Computed values

PBEsol+U predicts that the cobalt osmium fluoride CoOsF6 (R-3) (remark: doubtful: the moment doesn't fit the electron count, so bands are partly filled on this k-mesh) has a calculated gap between the highest occupied and lowest unoccupied levels of 0.000 eV.

r²SCAN+rVV10 gives the neutral v_Ge defect in manganese copper germanide Mn2CuGe (P4/mmm) (32-atom host supercell, chemical potentials taken from the elemental phases) a defect formation energy of 2.4 eV.

rMS-RPBEl gives the As_S defect in rubidium europium sulfide RbEuS2 (R-3m) (on 1 of 14 sublattice sites) (remark: doubtful: it includes the strain energy of another functional's geometry) a substitution energy of 2.3 eV.

MACE-MPA-0 (machine-learned potential) gives Rb-site K in Cs₄RbCuO₂Se (No. 123) (1 in every 4 substituted) a substitution energy of 0.0 eV.

r²SCAN gives the S_Se defect in a sheet of SbSeCl (on 1 of 10 sublattice sites) a conduction band minimum below the vacuum level of 4.7 eV.

PBEsol predicts that intermetallic PtNi3Al4 (I4/mmm) has a DOS within ~0.2 eV of E_F of 0.418 states/eV per atom, a polycrystalline shear modulus in the Voigt-Reuss-Hill approximation of 64.51 GPa, an E_VRH of 172.8 GPa, a C11 of 298.9 GPa, a C12 of 73.84 GPa and a C13 of 163.5 GPa.

PET-OMAD-S (machine-learned potential) gives the neutral v_Ti defect in intermetallic TiTaMo4 (Cmmm) (36-atom host supercell, chemical potentials taken from the elemental phases) a defect formation energy of 4.1 eV.

r²SCAN predicts that the Hf_Mo defect (site 2 of 2) in intermetallic V5Mo3 (P4/mmm) (on 1 of 12 sublattice sites) has a substitution energy of 1.2 eV.

HSE06 predicts that a slab model of the (001) surface of BiF2Cl (slab thickness of about 14 Å, indexed in the ordered cell, F atoms nearest the surface replaced with Br) has a conduction band minimum below the vacuum level of 4.4 eV.

HSE03 predicts that the (110) surface plane of hafnium telluride Hf5Te4 (I4/m) (7.5 Å thick film) has a calculated bandgap of 0.0 eV.

HSE06 predicts that Mg4WTe3O16 (C2) has a formation energy from the elements of -1.9 eV per atom.

LDA gives A15 V3Ge a calculated bandgap of 0.0 eV. When it is measured, the band gap is 0 eV (A15, a metal, no gap).

HSE06 gives Ba2CoN2 (C2/m) a calculated bandgap of 0.0 eV.

r²SCAN+SOC gives ZrWO4 (I41/amd) a DOS within ~0.4 eV of E_F of 0.641 states/eV per atom.

BEEF-vdW predicts that the (100) surface plane of intermetallic Nb8Mo (I4/mmm) (9.8 Å thick film) (remark: doubtful: it includes the strain energy of another functional's geometry) has a specific surface energy of 2.5 J m-2.

HSE06 gives Cs2SrZn2S4 (C2/m) a shortest interatomic distance d_min of 2.287 Å.

BEEF-vdW gives the (11-20) surface plane of manganese zinc gallium carbide Mn4ZnGaC2 (P-6m2) (7.1 Å thick film) a work function of 4.5 eV.

PBEsol gives the (100) surface of PuIr2Si2 (P4/nmm) (8.2 Å film) (remark: not the ground state) a work function of 4.3 eV.

PBEsol predicts that the neutral Te_Se defect in Y2TeSe (P63/mmc) (32-site supercell) has a DOS within ~0.4 eV of E_F of 0.355 states/eV per atom.

HISS predicts that the (100) surface of TaMoO4 (I41md) (6.9 Å film) has a calculated smallest direct gap of 0.867 eV.

r²SCAN+SOC gives the (001) surface plane of intermetallic Zr8Au (I4/mmm) (6.3 Å thick film) a work function of 3.7 eV.

HSE06 gives PtN2 (Pa-3) a calculated largest E_g near the Fermi energy of 2.454 eV and a calculated gap between the highest occupied and lowest unoccupied levels of 2.454 eV.

HSE12 predicts that the F_O defect (site 1 of 2) in niobium oxide Nb4O5 (P42/nmc) (on 1 of 20 sublattice sites) has a DOS within ~0.4 eV of E_F of 0.115 states/eV per atom.

MACE-MPA-0 (machine-learned potential) predicts that the neutral v_O defect (2-fold site) in a sheet of CuSO4 (24-atom host supercell, chemical potentials taken from the elemental phases) has a defect formation energy of 2.4 eV.

HLE17 gives the C_B defect in chalcopyrite CuBS2 (on 1 of 10 sublattice sites) a M_tot per cell of 0.994 Bohr magnetons and a largest single-site spin moment (m_max) of 0.190 Bohr magnetons.

r²SCAN gives intermetallic Y2ZnGa3 (P3m1) a DOS within ~0.4 eV of E_F of 0.444 states/eV per atom.

r²SCAN gives Sn substituting for Bi in BiCrO3 (Pnma) (1 in 8) (remark: not the ground state) a M_tot per cell of 23 Bohr magnetons and a largest single-site spin moment (m_max) of 2.551 Bohr magnetons.

HISS gives the (101) surface of BaSr4Zn (P4/mmm) (11.6 Å film) a work function of 2.5 eV.

PBEsol predicts that the (010) surface of CoTi2S4 (C2/m) (5.0 Å film) has a specific surface energy of 1.1 J m-2.

PET-MAD-S 1.6 (machine-learned potential) predicts that Ta substituting for Y in Y2RuAgC (P4/mmm) (1 in 12) has a substitution energy of 2.1 eV.

PBEsol gives the Ge_P defect (next to 1 B) in GaBPSb (Cm) (on 1 of 6 sublattice sites) a DOS within ~0.4 eV of E_F of 0.119 states/eV per atom.

HSE06 gives the S_O defect in Fr2VOF5 (I4mm) (on 1 of 4 sublattice sites) (remark: doubtful: it includes the strain energy of another functional's geometry) a substitution energy of 2.8 eV.